the aqueous cleavage of the Ge-Ge bond of Ge(OH)-Ge at a corner of a ten-atom cage cut from germanium and capped with H, as on a (111) face (a cluster model of germanium) by water, 3 further explicit waters, in pure water, associative path by ωB97M-V/SMD//B3LYP-D4 (remark: this method missed its lab check) => ΔE_elec(separated reactants → TS4, H transfer) 101.3 kJ/mol, electronic energy of the post-reaction complex with respect to the separated reactants -18.4 kJ/mol